compound, space group, functional, result
tetragonal Ti5SiN8, "I-4, tetragonal", GFN1-xTB (tight binding), lowest optical phonon at the zone centre (negative if imaginary) 63.33 cm⁻¹
trigonal ordered Ga0.5Sc0.5N, "P3m1, trigonal", DFT (PBEsol), static permittivity 12.9